| crystal | symmetry | case | method | remark | surface energy σ [J m⁻²] | expt. |
|---|---|---|---|---|---|---|
| Mg$_{3}$Au$_{2}$In intermetallic | P4/mmm | (101) surface plane, 9.4-Å-thick slab | hybrid DFT (HSE06) | doubtful: it includes the strain energy of another functional's geometry | 0.91 | - |
| LiO$_{3}$ (lithium ozonide) | Imm2 | (100) surface plane, 6.8-Å-thick slab | DFT (LDA) | doubtful: it includes the strain energy of another functional's geometry | 0.42 | - |
| CoAsS | Pmn21 | (010) surface, 9.1 Å film | DFT-PBEsol | - | 1.93 | - |
| AuCu$_{4}$ intermetallic | I4/m | (110) surface plane, 8.3-Å-thick slab | EAM (force field) | - | 1.64 | Cu0.8Au0.2 (alloy): mean surface energy = 1.16 J/m² (1123 K) |